Simulation summary

LDA predicts that a neutral Pd-on-Ga antisite in RhPdGa (I4mm) (27-atom cell) has a D(E) averaged from about 0.4 eV below to about 0.4 eV above E$_F$ of 0.802 states/eV per atom.
HSE12s gives the (100) facet of Ta$_3$Pd (#65) (3.4 Å slab) a calculated energy band gap of 0.00 eV.
PBEsol gives YPt2Al (P63/mmc) a frequency of the lowest Γ-point optical mode (negative values denote imaginary frequencies) of 66.93 cm⁻¹.
PBEsol gives LaBi2Sb2 (Cmcm) a mean atomic volume of 29.1 Å^3/atom.
TM gives Fe$_{\mathrm{Mn}}$ (site 1 of 2) in BiInMn$_2$O$_6$ (#146) (on 1 of 8 sublattice sites) (remark: doubtful: the run may have ended in a false, metastable or unconverged electronic or spin state) a net spin magnetization integrated over the cell of 29 Bohr magnetons and a largest on-site spin moment of 4.078 Bohr magnetons.
MACE-MPA-0+D3(BJ) (machine-learned potential) predicts that Ag$_2$CdSiTe$_4$ (#121) has a C44 of 14.83 GPa, an isotropic Poisson ratio (VRH) of 0.388, a polycrystalline longitudinal elastic wave velocity v$_l$ of 3.162 km/s, a v$_t$ (polycrystal) of 1.351 km/s and a Debye characteristic temperature from elastic data of 144.6 K.
sX-LDA predicts that Bi substituting for Si (9-fold site) in LaPd6Si4 (P-6m2) (1 in 12) has a D(E) averaged from about 0.4 eV below to about 0.4 eV above E$_F$ of 0.407 states/eV per atom.
WC gives EuOF (R-3m) a magnetization M of 2.00 μB/atom.
r2SCAN gives TaTiVSnS$_8$ (#10) (remark: doubtful: it includes the strain energy of another functional's geometry) a ΔH$_f$ of -1.03 eV/atom.
HSE12 predicts that the (11$\bar{2}$0) facet of BeCd$_3$S$_2$Te$_2$ (#160) (6.3 Å slab) (remark: doubtful: it includes the strain energy of another functional's geometry) has a surface energy per unit area of 0.30 J m-2.
PBEsol predicts that P$_{\mathrm{As}}$ in YFe$_4$As$_2$ (#136) (on 1 of 8 sublattice sites) (remark: doubtful) has a substitution energy E$_{sub}$ of -1.14 eV.
HSE06 predicts that Fe6AlGe (P-6m2) has a D(E) averaged from about 0.4 eV below to about 0.4 eV above E$_F$ of 0.396 states/eV per atom, a spin polarization around the Fermi energy of -37.54 % and a largest on-site spin moment of 2.927 Bohr magnetons.
r²SCAN+rVV10 predicts that the (110) facet of ordered W$_{0.75}$Mo$_{0.25}$N (#31) (8.1 Å slab) has a D(E) averaged from about 0.2 eV below to about 0.2 eV above E$_F$ of 0.643 states/eV per atom.
PBEsol predicts that the (100) facet of In$_5$N$_2$PAs$_2$ (#44) (3.9 Å slab) has a calculated energy band gap of 1.45 eV.
r2SCAN predicts that V$_{\mathrm{W}}$[0] in W$_3$Mo$_3$RuIr (#146) (32-atom supercell, referenced to the pure elements) has a ΔE$_f$ of 2.39 eV.
r²SCAN+D4 gives V$_{\mathrm{As}}$[0] (site 2 of 7) in In$_4$GaAl$_2$As$_7$ (#160) (42-atom supercell, referenced to the pure elements) (remark: doubtful) a ΔE$_f$ of 3.25 eV.